Relaxed structures from a DFT study of interstitial F at the coincidence interface of tetragonal MoSi2(110) with Ru(0001)

They can include metastable forms and reference structures, such as a clean host or a free molecule. Learned potentials proposed many of the starting structures, and made any amorphous part.

A slab (FMo42Ru76Si84), relaxed in r2SCAN with the first 40 atoms held:
203
Lattice="11.2827 3.9183 0 2.2264 11.755 0 0 0 32.8" pbc="T T F"
Ru 11.174 4.045 12.641
Ru 4.517 6.763 12.632
Ru 7.718 11.385 12.621
Ru 8.414 4.146 12.697
Ru 5.794 4.339 12.726
Ru 3.049 4.601 12.699
Ru 10.044 6.391 12.733
Ru 10.327 11.201 12.713
Ru 9.198 13.716 12.724
Ru 4.152 2.087 12.823
Ru 1.459 2.294 12.751
Ru 1.868 7.049 12.75
Ru 11.603 8.72 12.773
Ru 8.821 8.961 12.766
Ru 7.291 6.722 12.864
Ru 6.128 9.218 12.923
Ru 3.401 9.275 12.852
Ru 4.854 11.588 12.882
Ru 11.992 13.379 12.906
Si 9.343 4.796 14.847
Si 4.746 4.825 14.857
Si 2.537 6.048 14.893
Si 11.501 6.079 14.883
Si 4.74 10 14.894
Si 9.266 10.03 14.899
Si 9.257 12.56 14.854
Si 2.491 0.957 14.975
Mo 2.497 3.477 15.039
Mo 4.809 7.426 15.013
Si 2.464 8.647 14.961
Si 7.117 8.63 14.982
Mo 2.495 11.251 15.018
Mo 6.958 11.342 15.02
Mo 11.532 11.267 15.026
Si 4.84 2.19 15.078
Mo 7.038 3.479 15.077
Si 7.064 5.976 15.079
Mo 9.29 7.379 15.06
Si 11.446 14.008 15.076
Si 11.501 8.676 15.174
F 7.748 12.966 4.871
Ru 1.355 0.729 6.508
Ru 5.633 2.765 6.506
Ru 2.878 3.023 6.51
Ru 9.922 4.861 6.518
Ru 7.195 5.084 6.508
Ru 4.435 5.273 6.512
Ru 1.711 5.47 6.505
Ru 11.454 7.139 6.505
Ru 8.706 7.323 6.509
Ru 5.998 7.539 6.512
Ru 3.254 7.747 6.509
Ru 10.271 9.585 6.503
Ru 7.518 9.767 6.516
Ru 4.783 9.997 6.497
Ru 2.055 10.227 6.511
Ru 11.821 11.879 6.503
Ru 9.051 12.098 6.522
Ru 6.363 12.287 6.513
Ru 10.649 14.352 6.514
Ru 1.477 2.311 8.538
Ru 11.236 3.959 8.538
Ru 8.479 4.165 8.546
Ru 5.768 4.373 8.52
Ru 3.005 4.573 8.528
Ru 10.03 6.457 8.535
Ru 7.294 6.651 8.549
Ru 4.564 6.854 8.533
Ru 1.825 7.065 8.54
Ru 11.562 8.71 8.529
Ru 8.836 8.912 8.538
Ru 6.09 9.121 8.541
Ru 3.376 9.334 8.532
Ru 10.393 11.171 8.509
Ru 7.629 11.371 8.549
Ru 4.903 11.583 8.518
Ru 11.926 13.448 8.547
Ru 4.2 2.106 8.55
Ru 9.192 13.678 8.55
Ru 1.387 0.716 10.648
Ru 2.9 3 10.632
Ru 9.894 4.869 10.582
Ru 4.451 5.236 10.57
Ru 8.72 7.341 10.648
Ru 3.259 7.769 10.641
Ru 11.796 11.869 10.638
Ru 9.093 12.089 10.569
Ru 5.611 2.787 10.657
Ru 7.177 5.111 10.668
Ru 1.713 5.491 10.665
Ru 11.461 7.129 10.673
Ru 5.985 7.55 10.669
Ru 10.256 9.596 10.676
Ru 7.502 9.785 10.65
Ru 4.792 10.017 10.658
Ru 2.065 10.213 10.677
Ru 6.315 12.277 10.665
Ru 10.646 14.31 10.665
Si 3.641 4.12 17.243
Si 8.167 4.117 17.249
Si 3.655 6.745 17.22
Si 5.895 8.041 17.247
Si 5.88 10.653 17.226
Si 10.405 10.655 17.243
Si 3.61 11.945 17.231
Si 12.649 11.95 17.246
Si 8.121 11.956 17.226
Mo 3.637 1.513 17.258
Si 1.382 2.815 17.253
Si 5.926 2.826 17.281
Mo 1.395 5.431 17.266
Mo 5.893 5.433 17.271
Mo 10.424 5.419 17.274
Si 8.168 6.734 17.266
Si 10.381 8.025 17.3
Mo 3.636 9.338 17.251
Mo 8.138 9.358 17.257
Mo 10.393 13.243 17.264
Si 12.667 14.566 17.259
Si 4.764 2.154 19.518
Mo 2.516 3.468 19.522
Mo 7.036 3.465 19.525
Si 4.78 4.78 19.523
Si 9.301 4.776 19.517
Si 2.506 6.076 19.526
Si 7.014 6.073 19.516
Si 11.533 6.068 19.514
Mo 4.765 7.385 19.522
Mo 9.279 7.387 19.529
Si 2.516 8.695 19.507
Si 7.028 8.702 19.512
Si 11.553 8.7 19.522
Si 4.747 9.99 19.507
Si 9.261 9.995 19.518
Mo 2.496 11.299 19.521
Mo 7.009 11.306 19.518
Mo 11.53 11.3 19.523
Si 4.757 12.613 19.518
Si 9.275 12.612 19.519
Si 11.511 13.903 19.511
Mo 3.65 1.507 21.779
Si 1.396 2.817 21.781
Si 5.914 2.816 21.782
Si 3.636 4.114 21.783
Si 8.155 4.115 21.784
Mo 1.383 5.426 21.781
Mo 5.9 5.424 21.781
Mo 10.416 5.426 21.779
Si 3.646 6.737 21.783
Si 8.16 6.735 21.786
Si 5.884 8.034 21.779
Si 10.402 8.034 21.785
Mo 3.63 9.344 21.777
Mo 8.146 9.344 21.779
Si 5.891 10.654 21.778
Si 10.41 10.654 21.781
Si 3.615 11.95 21.782
Si 8.13 11.951 21.78
Si 12.651 11.952 21.779
Mo 10.395 13.261 21.779
Si 12.658 14.571 21.779
Mo 2.516 3.466 24.026
Mo 7.034 3.466 24.026
Mo 4.765 7.384 24.026
Mo 9.282 7.384 24.027
Mo 2.494 11.303 24.025
Mo 7.012 11.303 24.025
Mo 11.53 11.303 24.025
Si 4.762 2.15 24.064
Si 4.788 4.782 24.065
Si 9.306 4.781 24.065
Si 2.493 6.069 24.065
Si 7.01 6.068 24.066
Si 11.527 6.068 24.065
Si 2.519 8.7 24.063
Si 7.036 8.7 24.064
Si 11.554 8.7 24.066
Si 4.741 9.987 24.063
Si 9.258 9.987 24.064
Si 4.766 12.618 24.064
Si 9.284 12.618 24.063
Si 11.506 13.905 24.064
Mo 3.651 1.506 26.219
Mo 1.382 5.426 26.22
Mo 5.899 5.425 26.22
Mo 10.417 5.425 26.22
Mo 3.63 9.344 26.218
Mo 8.147 9.344 26.219
Mo 10.395 13.261 26.219
Si 1.417 2.829 26.299
Si 5.934 2.828 26.299
Si 3.616 4.103 26.299
Si 8.133 4.103 26.299
Si 3.665 6.748 26.298
Si 8.183 6.747 26.299
Si 5.864 8.022 26.298
Si 10.381 8.021 26.299
Si 5.913 10.665 26.297
Si 10.43 10.665 26.298
Si 3.594 11.939 26.298
Si 8.112 11.94 26.297
Si 12.629 11.94 26.297
Si 12.679 14.584 26.298

A slab (FMo42Ru76Si84), relaxed in r2SCAN with the first 40 atoms held:
203
Lattice="11.2827 3.9183 0 2.2264 11.755 0 0 0 32.8" pbc="T T F"
Ru 11.174 4.045 12.641
Ru 4.517 6.763 12.632
Ru 7.718 11.385 12.621
Ru 8.414 4.146 12.697
Ru 5.794 4.339 12.726
Ru 3.049 4.601 12.699
Ru 10.044 6.391 12.733
Ru 10.327 11.201 12.713
Ru 9.198 13.716 12.724
Ru 4.152 2.087 12.823
Ru 1.459 2.294 12.751
Ru 1.868 7.049 12.75
Ru 11.603 8.72 12.773
Ru 8.821 8.961 12.766
Ru 7.291 6.722 12.864
Ru 6.128 9.218 12.923
Ru 3.401 9.275 12.852
Ru 4.854 11.588 12.882
Ru 11.992 13.379 12.906
Si 9.343 4.796 14.847
Si 4.746 4.825 14.857
Si 2.537 6.048 14.893
Si 11.501 6.079 14.883
Si 4.74 10 14.894
Si 9.266 10.03 14.899
Si 9.257 12.56 14.854
Si 2.491 0.957 14.975
Mo 2.497 3.477 15.039
Mo 4.809 7.426 15.013
Si 2.464 8.647 14.961
Si 7.117 8.63 14.982
Mo 2.495 11.251 15.018
Mo 6.958 11.342 15.02
Mo 11.532 11.267 15.026
Si 4.84 2.19 15.078
Mo 7.038 3.479 15.077
Si 7.064 5.976 15.079
Mo 9.29 7.379 15.06
Si 11.446 14.008 15.076
Si 11.501 8.676 15.174
Ru 1.372 0.729 6.511
Ru 5.634 2.796 6.507
Ru 2.914 3 6.505
Ru 9.909 4.867 6.518
Ru 7.189 5.072 6.51
Ru 4.446 5.258 6.515
Ru 1.714 5.476 6.504
Ru 11.454 7.127 6.506
Ru 8.715 7.33 6.509
Ru 5.991 7.542 6.51
Ru 3.256 7.749 6.511
Ru 10.262 9.6 6.506
Ru 7.521 9.809 6.509
Ru 4.792 10.016 6.499
Ru 2.057 10.22 6.51
Ru 11.8 11.878 6.505
Ru 9.079 12.08 6.518
Ru 6.332 12.277 6.51
Ru 10.61 14.335 6.508
Ru 4.211 2.101 8.541
Ru 1.479 2.312 8.54
Ru 11.229 3.955 8.535
Ru 8.477 4.163 8.547
Ru 5.77 4.367 8.541
Ru 3.004 4.573 8.527
Ru 10.029 6.458 8.531
Ru 7.293 6.658 8.547
Ru 4.568 6.859 8.534
Ru 1.827 7.06 8.541
Ru 11.568 8.708 8.527
Ru 8.835 8.914 8.539
Ru 6.091 9.121 8.54
Ru 3.37 9.335 8.532
Ru 10.39 11.172 8.528
Ru 7.628 11.384 8.539
Ru 4.909 11.586 8.538
Ru 11.925 13.449 8.547
Ru 9.183 13.671 8.54
Ru 1.383 0.717 10.646
Ru 2.901 2.999 10.631
Ru 9.895 4.87 10.579
Ru 4.449 5.242 10.569
Ru 8.72 7.341 10.645
Ru 3.259 7.77 10.639
Ru 7.504 9.789 10.649
Ru 11.8 11.87 10.638
Ru 9.088 12.091 10.573
Ru 5.611 2.781 10.662
Ru 7.18 5.116 10.667
Ru 1.713 5.49 10.664
Ru 11.46 7.13 10.671
Ru 5.987 7.553 10.669
Ru 10.257 9.593 10.675
Ru 4.789 10.015 10.657
Ru 2.063 10.216 10.676
Ru 6.318 12.282 10.669
Ru 10.644 14.311 10.664
Si 3.641 4.12 17.243
Si 8.167 4.117 17.249
Si 3.655 6.744 17.221
Si 5.895 8.041 17.248
Si 5.88 10.653 17.226
Si 10.404 10.654 17.244
Si 3.61 11.945 17.231
Si 12.649 11.949 17.246
Si 8.121 11.956 17.226
Mo 3.637 1.514 17.257
Si 1.382 2.815 17.253
Si 5.926 2.827 17.281
Mo 1.394 5.431 17.266
Mo 5.894 5.433 17.271
Mo 10.423 5.419 17.273
Si 8.168 6.734 17.269
Si 10.381 8.025 17.301
Mo 3.636 9.337 17.25
Mo 8.138 9.358 17.256
Mo 10.393 13.243 17.262
Si 12.667 14.566 17.259
Si 4.764 2.155 19.517
Mo 2.516 3.468 19.521
Mo 7.036 3.466 19.524
Si 4.782 4.781 19.525
Si 9.301 4.777 19.519
Si 2.505 6.076 19.526
Si 7.015 6.073 19.518
Si 11.532 6.069 19.515
Mo 4.766 7.385 19.521
Mo 9.279 7.387 19.531
Si 2.516 8.695 19.506
Si 7.028 8.702 19.514
Si 11.551 8.698 19.526
Si 4.748 9.989 19.506
Si 9.261 9.994 19.52
Mo 2.496 11.299 19.519
Mo 7.009 11.306 19.516
Mo 11.53 11.3 19.521
Si 4.757 12.613 19.517
Si 9.275 12.612 19.518
Si 11.51 13.904 19.511
Mo 3.65 1.508 21.776
Si 1.394 2.818 21.779
Si 5.914 2.818 21.78
Si 3.637 4.116 21.78
Si 8.156 4.116 21.789
Mo 1.382 5.425 21.78
Mo 5.903 5.426 21.784
Mo 10.417 5.422 21.778
Si 3.646 6.736 21.78
Si 8.159 6.735 21.793
Si 5.886 8.033 21.783
Si 10.396 8.031 21.808
Mo 3.631 9.342 21.773
Mo 8.144 9.347 21.779
Si 5.892 10.654 21.776
Si 10.41 10.653 21.78
Si 3.617 11.95 21.779
Si 8.131 11.953 21.778
Si 12.652 11.952 21.777
Mo 10.395 13.262 21.776
Si 12.658 14.572 21.776
Mo 2.517 3.468 24.019
Mo 7.035 3.464 24.026
Mo 4.764 7.384 24.025
Mo 9.29 7.389 24.027
Mo 2.499 11.301 24.018
Mo 7.013 11.307 24.02
Mo 11.534 11.306 24.02
Si 4.763 2.152 24.062
Si 4.786 4.78 24.058
Si 9.307 4.794 24.07
Si 2.493 6.069 24.064
Si 7.02 6.074 24.101
Si 11.526 6.068 24.064
Si 2.522 8.7 24.057
Si 7.047 8.694 24.07
Si 11.548 8.699 24.072
Si 4.746 9.985 24.054
Si 9.257 9.988 24.063
Si 4.764 12.62 24.06
Si 9.285 12.618 24.064
Si 11.509 13.908 24.058
Mo 3.647 1.508 26.217
Mo 1.373 5.426 26.223
Mo 5.873 5.41 26.22
Mo 10.431 5.409 26.225
Mo 3.639 9.339 26.215
Mo 8.143 9.365 26.224
Mo 10.403 13.268 26.22
Si 1.414 2.833 26.28
Si 5.942 2.819 26.293
Si 3.609 4.102 26.29
Si 8.132 4.141 26.271
Si 3.657 6.751 26.292
Si 5.896 8.002 26.27
Si 10.344 7.999 26.311
Si 5.905 10.666 26.278
Si 10.428 10.67 26.277
Si 3.6 11.932 26.287
Si 12.634 11.94 26.285
Si 8.107 11.95 26.291
Si 12.684 14.573 26.279
Si 8.172 6.742 26.677
F 8.026 6.658 28.322

A slab (FMo42Ru76Si84), relaxed in r2SCAN with the first 40 atoms held:
203
Lattice="11.2827 3.9183 0 2.2264 11.755 0 0 0 32.8" pbc="T T F"
Ru 11.174 4.045 12.641
Ru 4.517 6.763 12.632
Ru 7.718 11.385 12.621
Ru 8.414 4.146 12.697
Ru 5.794 4.339 12.726
Ru 3.049 4.601 12.699
Ru 10.044 6.391 12.733
Ru 10.327 11.201 12.713
Ru 9.198 13.716 12.724
Ru 4.152 2.087 12.823
Ru 1.459 2.294 12.751
Ru 1.868 7.049 12.75
Ru 11.603 8.72 12.773
Ru 8.821 8.961 12.766
Ru 7.291 6.722 12.864
Ru 6.128 9.218 12.923
Ru 3.401 9.275 12.852
Ru 4.854 11.588 12.882
Ru 11.992 13.379 12.906
Si 9.343 4.796 14.847
Si 4.746 4.825 14.857
Si 2.537 6.048 14.893
Si 11.501 6.079 14.883
Si 4.74 10 14.894
Si 9.266 10.03 14.899
Si 9.257 12.56 14.854
Si 2.491 0.957 14.975
Mo 2.497 3.477 15.039
Mo 4.809 7.426 15.013
Si 2.464 8.647 14.961
Si 7.117 8.63 14.982
Mo 2.495 11.251 15.018
Mo 6.958 11.342 15.02
Mo 11.532 11.267 15.026
Si 4.84 2.19 15.078
Mo 7.038 3.479 15.077
Si 7.064 5.976 15.079
Mo 9.29 7.379 15.06
Si 11.446 14.008 15.076
Si 11.501 8.676 15.174
F 4.814 10.033 4.539
Ru 1.362 0.766 6.517
Ru 5.633 2.796 6.507
Ru 2.915 3.003 6.511
Ru 9.906 4.869 6.518
Ru 7.189 5.073 6.51
Ru 4.447 5.254 6.515
Ru 1.718 5.475 6.505
Ru 11.451 7.123 6.507
Ru 8.719 7.329 6.515
Ru 6.012 7.512 6.517
Ru 3.23 7.724 6.518
Ru 10.262 9.604 6.507
Ru 7.557 9.796 6.515
Ru 4.793 10.015 6.474
Ru 2.021 10.218 6.517
Ru 11.797 11.876 6.511
Ru 9.083 12.083 6.518
Ru 6.347 12.313 6.516
Ru 10.611 14.333 6.509
Ru 4.213 2.101 8.538
Ru 1.476 2.313 8.538
Ru 11.226 3.959 8.537
Ru 8.478 4.165 8.549
Ru 5.769 4.368 8.543
Ru 3.007 4.573 8.531
Ru 10.029 6.455 8.535
Ru 7.293 6.656 8.544
Ru 4.567 6.855 8.535
Ru 1.827 7.056 8.539
Ru 11.568 8.708 8.53
Ru 8.838 8.916 8.537
Ru 6.087 9.125 8.531
Ru 3.376 9.337 8.524
Ru 10.388 11.173 8.532
Ru 7.632 11.385 8.54
Ru 4.907 11.578 8.528
Ru 11.925 13.451 8.544
Ru 9.183 13.669 8.543
Ru 1.387 0.714 10.644
Ru 2.902 2.998 10.632
Ru 9.896 4.868 10.584
Ru 4.451 5.244 10.573
Ru 8.719 7.342 10.647
Ru 3.26 7.774 10.637
Ru 7.499 9.787 10.647
Ru 11.801 11.87 10.64
Ru 9.086 12.091 10.577
Ru 5.61 2.782 10.664
Ru 7.181 5.115 10.668
Ru 1.712 5.49 10.666
Ru 11.461 7.131 10.673
Ru 5.986 7.556 10.666
Ru 10.257 9.592 10.677
Ru 4.79 10.015 10.653
Ru 2.066 10.215 10.673
Ru 6.316 12.279 10.667
Ru 10.644 14.31 10.666
Si 3.641 4.119 17.243
Si 8.167 4.116 17.249
Si 3.655 6.744 17.22
Si 5.895 8.04 17.248
Si 5.88 10.653 17.226
Si 10.405 10.654 17.244
Si 3.61 11.945 17.231
Si 12.649 11.949 17.247
Si 8.121 11.956 17.226
Mo 3.637 1.513 17.258
Si 1.382 2.815 17.253
Si 5.926 2.826 17.281
Mo 1.395 5.431 17.266
Mo 5.894 5.433 17.272
Mo 10.424 5.418 17.275
Si 8.169 6.734 17.267
Si 10.381 8.025 17.3
Mo 3.637 9.338 17.251
Mo 8.138 9.358 17.256
Mo 10.393 13.243 17.263
Si 12.667 14.566 17.259
Si 4.764 2.153 19.518
Mo 2.517 3.467 19.522
Mo 7.036 3.465 19.525
Si 4.78 4.78 19.523
Si 9.302 4.776 19.518
Si 2.506 6.076 19.526
Si 7.014 6.072 19.516
Si 11.533 6.068 19.514
Mo 4.765 7.385 19.522
Mo 9.279 7.387 19.529
Si 2.516 8.695 19.508
Si 7.028 8.702 19.512
Si 11.553 8.699 19.522
Si 4.747 9.99 19.507
Si 9.262 9.995 19.519
Mo 2.496 11.299 19.521
Mo 7.01 11.306 19.518
Mo 11.53 11.3 19.523
Si 4.757 12.612 19.518
Si 9.275 12.612 19.519
Si 11.511 13.903 19.512
Mo 3.65 1.507 21.779
Si 1.396 2.817 21.781
Si 5.914 2.816 21.782
Si 3.636 4.114 21.783
Si 8.155 4.114 21.785
Mo 1.383 5.426 21.781
Mo 5.899 5.424 21.781
Mo 10.416 5.426 21.779
Si 3.646 6.737 21.783
Si 8.16 6.735 21.787
Si 5.884 8.033 21.779
Si 10.402 8.034 21.785
Mo 3.63 9.343 21.777
Mo 8.146 9.344 21.779
Si 5.891 10.654 21.778
Si 10.41 10.654 21.782
Si 3.615 11.95 21.782
Si 8.13 11.95 21.78
Si 12.651 11.952 21.78
Mo 10.395 13.261 21.778
Si 12.658 14.571 21.779
Mo 2.516 3.466 24.026
Mo 7.033 3.466 24.026
Mo 4.765 7.384 24.026
Mo 9.282 7.384 24.027
Mo 2.494 11.303 24.025
Mo 7.012 11.303 24.025
Mo 11.53 11.303 24.025
Si 4.762 2.15 24.064
Si 4.788 4.782 24.065
Si 9.305 4.781 24.066
Si 2.493 6.069 24.065
Si 7.01 6.069 24.066
Si 11.527 6.069 24.065
Si 2.519 8.701 24.063
Si 7.035 8.7 24.064
Si 11.554 8.7 24.066
Si 4.74 9.987 24.063
Si 9.257 9.987 24.064
Si 4.766 12.618 24.064
Si 9.284 12.618 24.063
Si 11.506 13.905 24.064
Mo 3.651 1.507 26.219
Mo 1.381 5.426 26.22
Mo 5.899 5.425 26.22
Mo 10.416 5.425 26.22
Mo 3.629 9.344 26.218
Mo 8.147 9.344 26.219
Mo 10.395 13.261 26.219
Si 1.417 2.829 26.299
Si 5.934 2.829 26.299
Si 3.616 4.103 26.299
Si 8.133 4.103 26.299
Si 3.665 6.748 26.299
Si 8.182 6.748 26.3
Si 5.863 8.022 26.299
Si 10.381 8.021 26.3
Si 5.913 10.665 26.297
Si 10.43 10.666 26.298
Si 3.594 11.94 26.297
Si 8.111 11.94 26.297
Si 12.629 11.94 26.298
Si 12.678 14.584 26.298

A slab (FMo42Ru76Si84), relaxed in r2SCAN with the first 40 atoms held:
203
Lattice="11.2827 3.9183 0 2.2264 11.755 0 0 0 32.8" pbc="T T F"
Ru 11.174 4.045 12.641
Ru 4.517 6.763 12.632
Ru 7.718 11.385 12.621
Ru 8.414 4.146 12.697
Ru 5.794 4.339 12.726
Ru 3.049 4.601 12.699
Ru 10.044 6.391 12.733
Ru 10.327 11.201 12.713
Ru 9.198 13.716 12.724
Ru 4.152 2.087 12.823
Ru 1.459 2.294 12.751
Ru 1.868 7.049 12.75
Ru 11.603 8.72 12.773
Ru 8.821 8.961 12.766
Ru 7.291 6.722 12.864
Ru 6.128 9.218 12.923
Ru 3.401 9.275 12.852
Ru 4.854 11.588 12.882
Ru 11.992 13.379 12.906
Si 9.343 4.796 14.847
Si 4.746 4.825 14.857
Si 2.537 6.048 14.893
Si 11.501 6.079 14.883
Si 4.74 10 14.894
Si 9.266 10.03 14.899
Si 9.257 12.56 14.854
Si 2.491 0.957 14.975
Mo 2.497 3.477 15.039
Mo 4.809 7.426 15.013
Si 2.464 8.647 14.961
Si 7.117 8.63 14.982
Mo 2.495 11.251 15.018
Mo 6.958 11.342 15.02
Mo 11.532 11.267 15.026
Si 4.84 2.19 15.078
Mo 7.038 3.479 15.077
Si 7.064 5.976 15.079
Mo 9.29 7.379 15.06
Si 11.446 14.008 15.076
Si 11.501 8.676 15.174
F 12.035 15.032 4.872
Ru 1.41 0.748 6.518
Ru 5.622 2.794 6.506
Ru 2.925 2.995 6.504
Ru 9.909 4.834 6.52
Ru 7.152 5.098 6.516
Ru 4.445 5.272 6.515
Ru 1.704 5.47 6.503
Ru 11.464 7.141 6.502
Ru 8.703 7.347 6.507
Ru 5.985 7.537 6.512
Ru 3.264 7.734 6.507
Ru 10.27 9.599 6.508
Ru 7.524 9.809 6.507
Ru 4.813 10.018 6.497
Ru 2.034 10.244 6.512
Ru 11.799 11.836 6.511
Ru 9.071 12.061 6.515
Ru 6.33 12.285 6.511
Ru 10.635 14.35 6.51
Ru 4.216 2.105 8.543
Ru 1.481 2.314 8.539
Ru 11.24 3.963 8.547
Ru 5.769 4.367 8.54
Ru 3.005 4.573 8.53
Ru 10.028 6.459 8.511
Ru 7.293 6.659 8.547
Ru 4.561 6.863 8.537
Ru 1.828 7.058 8.539
Ru 11.569 8.7 8.529
Ru 8.832 8.91 8.539
Ru 6.089 9.126 8.54
Ru 3.374 9.331 8.51
Ru 10.39 11.173 8.528
Ru 7.634 11.384 8.538
Ru 4.91 11.585 8.538
Ru 9.177 13.663 8.521
Ru 8.466 4.17 8.556
Ru 11.928 13.438 8.556
Ru 1.386 0.717 10.648
Ru 2.901 2.999 10.634
Ru 9.893 4.875 10.575
Ru 4.451 5.242 10.572
Ru 8.723 7.337 10.646
Ru 3.257 7.774 10.641
Ru 11.8 11.868 10.639
Ru 9.092 12.093 10.575
Ru 5.617 2.782 10.664
Ru 7.178 5.118 10.667
Ru 1.713 5.491 10.665
Ru 11.457 7.127 10.672
Ru 5.987 7.556 10.67
Ru 10.255 9.593 10.675
Ru 7.504 9.789 10.65
Ru 4.785 10.016 10.657
Ru 2.07 10.216 10.671
Ru 6.321 12.281 10.669
Ru 10.639 14.31 10.658
Si 3.641 4.12 17.243
Si 8.167 4.116 17.25
Si 3.655 6.745 17.22
Si 5.894 8.041 17.247
Si 5.88 10.654 17.226
Si 10.404 10.655 17.243
Si 3.61 11.945 17.232
Si 12.649 11.95 17.246
Si 8.12 11.956 17.226
Mo 3.637 1.513 17.259
Si 1.382 2.815 17.253
Si 5.926 2.826 17.281
Mo 1.394 5.432 17.266
Mo 5.893 5.433 17.271
Mo 10.424 5.419 17.275
Si 8.168 6.734 17.267
Si 10.381 8.025 17.3
Mo 3.636 9.338 17.252
Mo 8.138 9.358 17.256
Mo 10.393 13.243 17.264
Si 12.667 14.567 17.259
Si 4.763 2.154 19.518
Mo 2.516 3.468 19.522
Mo 7.036 3.465 19.525
Si 4.78 4.78 19.523
Si 9.301 4.776 19.517
Si 2.506 6.076 19.526
Si 7.013 6.073 19.516
Si 11.533 6.068 19.514
Mo 4.765 7.385 19.522
Mo 9.278 7.387 19.529
Si 2.516 8.695 19.508
Si 7.027 8.702 19.512
Si 11.553 8.7 19.522
Si 4.747 9.99 19.507
Si 9.261 9.995 19.519
Mo 2.496 11.299 19.522
Mo 7.009 11.306 19.518
Mo 11.53 11.3 19.523
Si 4.757 12.613 19.518
Si 9.275 12.612 19.519
Si 11.51 13.903 19.511
Mo 3.649 1.507 21.779
Si 1.396 2.817 21.782
Si 5.913 2.816 21.782
Si 3.636 4.114 21.783
Si 8.155 4.115 21.785
Mo 1.382 5.426 21.781
Mo 5.899 5.424 21.781
Mo 10.416 5.426 21.779
Si 3.646 6.737 21.783
Si 8.159 6.735 21.787
Si 5.884 8.034 21.779
Si 10.402 8.034 21.785
Mo 3.63 9.344 21.778
Mo 8.146 9.344 21.779
Si 5.891 10.654 21.778
Si 10.41 10.654 21.782
Si 3.614 11.95 21.782
Si 8.13 11.951 21.78
Si 12.65 11.952 21.78
Mo 10.394 13.261 21.779
Si 12.658 14.571 21.779
Mo 2.516 3.466 24.026
Mo 7.034 3.465 24.026
Mo 4.765 7.384 24.026
Mo 9.282 7.384 24.027
Mo 2.494 11.303 24.025
Mo 7.012 11.303 24.025
Mo 11.53 11.303 24.025
Si 4.762 2.15 24.064
Si 4.788 4.781 24.065
Si 9.306 4.781 24.066
Si 2.493 6.069 24.065
Si 7.01 6.068 24.067
Si 11.527 6.068 24.065
Si 2.519 8.7 24.063
Si 7.035 8.7 24.064
Si 11.554 8.7 24.066
Si 4.741 9.987 24.063
Si 9.258 9.987 24.064
Si 4.766 12.618 24.064
Si 9.284 12.618 24.064
Si 11.506 13.905 24.064
Mo 3.651 1.506 26.219
Mo 1.382 5.426 26.22
Mo 5.899 5.425 26.221
Mo 10.417 5.425 26.22
Mo 3.63 9.344 26.218
Mo 8.147 9.344 26.219
Mo 10.395 13.261 26.219
Si 1.417 2.829 26.299
Si 5.934 2.828 26.299
Si 3.616 4.103 26.299
Si 8.133 4.102 26.299
Si 3.665 6.748 26.299
Si 8.183 6.747 26.3
Si 5.864 8.021 26.299
Si 10.381 8.021 26.299
Si 5.913 10.665 26.297
Si 10.43 10.665 26.298
Si 3.594 11.939 26.298
Si 8.111 11.94 26.297
Si 12.629 11.94 26.298
Si 12.678 14.584 26.298
